Calculated properties

According to TASK, AgMgF₄ (P2₁/c) has a D(E) averaged from about 0.4 eV below to about 0.4 eV above EF of 0.296 states/eV per atom.
At the r2SCAN+SOC level, ZnIr₅Mg₂B₂ (P4/mbm) (remark: doubtful) shows a D(E) averaged from about 0.4 eV below to about 0.4 eV above EF of 0.388 states/eV per atom.
At the DFT-r2SCAN level, Te replacing P (Te(P)) (4-fold site) in Cu₂BaP₂ (Cmme) (1 in every 12 substituted) shows a D(E) averaged from about 0.4 eV below to about 0.4 eV above EF of 0.351 states/eV per atom.
According to optB88-vdW, Ga substituting for Si in La2RhSi3 (P6/mmm) (1 in 12) has a D(E) averaged from about 0.4 eV below to about 0.4 eV above EF of 0.495 states/eV per atom.
At the DFT-HSE06 level, Mg replacing Sc (Mg(Sc)) in GaPtSc (P6̄m2) (1 in every 12 substituted) shows a D(E) averaged from about 0.4 eV below to about 0.4 eV above EF of 0.424 states/eV per atom.
At the DFT-r2SCAN level, Mn₂TaHf (P4/mmm) shows a D(E) averaged from about 0.4 eV below to about 0.4 eV above EF of 0.755 states/eV per atom, a spin polarization around the Fermi energy of -49.29 % and a largest local magnetic moment (spin contribution) of 0.524 Bohr magnetons.
At the HISS level, Mo replacing Nb (Mo(Nb)) in Ni₅Nb (F4̄3m) (1 in every 4 substituted) shows a D(E) averaged from about 0.4 eV below to about 0.4 eV above EF of 0.441 states/eV per atom.
At the r2SCAN+D3(BJ)-ATM level, Ga₃Y₅Ge (Cm) shows a D(E) averaged from about 0.4 eV below to about 0.4 eV above EF of 0.647 states/eV per atom and a ΔE_mix vs. C2/m Y₅Ga₄ and C2/m Y₅Ge₄ of -8.196 meV/atom.
At the DFT-PBEsol level, C substituting for N (6-fold site) in SrN (C2/m) (1 in 16) shows a D(E) averaged from about 0.4 eV below to about 0.4 eV above EF of 0.624 states/eV per atom.
According to DFT-r2SCAN, the neutral Pd vacancy (V(Pd)) (site 3 of 3) in ZnAg₄Pd₅ (P4/mmm) (40 atoms/cell) has a D(E) averaged from about 0.4 eV below to about 0.4 eV above EF of 0.398 states/eV per atom.
According to DFT-HSE06, YCa₂SrSe₄ (P2/m) has a D(E) averaged from about 0.4 eV below to about 0.4 eV above EF of 0.243 states/eV per atom.
At the GFN1-xTB (tight binding) level, Nb₃S₄ (P6₃/m) shows a D(E) averaged from about 0.4 eV below to about 0.4 eV above EF of 0.950 states/eV per atom.
According to DFT-HSE06, Rh₂RuTa (P4/mmm) has a D(E) averaged from about 0.4 eV below to about 0.4 eV above EF of 0.495 states/eV per atom.
According to DFT-r2SCAN, a neutral Rh-on-Ru antisite defect (Rh(Ru)) in Al₁₂RhRu (Amm2) (56 atoms/cell) has a D(E) averaged from about 0.4 eV below to about 0.4 eV above EF of 0.303 states/eV per atom.
According to GFN1-xTB (tight binding), Pt10SeS7 (P1) has a D(E) averaged from about 0.4 eV below to about 0.4 eV above EF of 0.359 states/eV per atom.
According to DFT-PBEsol, a neutral Cu vacancy in Mg2NiCu3 (R-3m) (24-atom cell) has a D(E) averaged from about 0.4 eV below to about 0.4 eV above EF of 0.428 states/eV per atom.
At the rMS-RPBEl level, a neutral S-on-Ni antisite (site 1 of 2) in Ni2GaS3 (Cc) (36-atom cell) shows a D(E) averaged from about 0.4 eV below to about 0.4 eV above EF of 0.682 states/eV per atom.
At the r2SCAN+D3(BJ) level, V₂Hf₃Se₉Te (P3m1) shows a D(E) averaged from about 0.4 eV below to about 0.4 eV above EF of 0.330 states/eV per atom, a spin polarization around the Fermi energy of 69.10 % and a largest local magnetic moment (spin contribution) of 1.568 Bohr magnetons.
At the DFT (LDA) level, a neutral P-on-Se antisite defect (P(Se)) (site 2 of 2) in Y₆GeP₂Se₃ (P1̄) (36 atoms/cell) shows a D(E) averaged from about 0.4 eV below to about 0.4 eV above EF of 0.267 states/eV per atom.
According to OFR2, the neutral As vacancy (V(As)) (site 1 of 3) in CuPt₃Ca₂As₄ (P4̄m2) (30 atoms/cell) has a D(E) averaged from about 0.4 eV below to about 0.4 eV above EF of 0.409 states/eV per atom.
According to HISS, the neutral Zr vacancy (V(Zr)) in ordered Hf₀.₅Zr₀.₅N (P6̄m2) (48 atoms/cell) has a D(E) averaged from about 0.4 eV below to about 0.4 eV above EF of 0.197 states/eV per atom.
According to mBEEF, Ag substituting for Ti in TiAl2 (Cmmm) (5.56% Ag) has a D(E) averaged from about 0.4 eV below to about 0.4 eV above EF of 0.443 states/eV per atom.
According to HISS, Ca2IrInN (P4/mmm) has a D(E) averaged from about 0.4 eV below to about 0.4 eV above EF of 0.357 states/eV per atom.
According to AM05, ZnFe₄Ti (F4̄3m) (remark: doubtful) has a D(E) averaged from about 0.4 eV below to about 0.4 eV above EF of 0.882 states/eV per atom, a spin polarization around the Fermi energy of -8.53 % and a largest local magnetic moment (spin contribution) of 1.736 Bohr magnetons.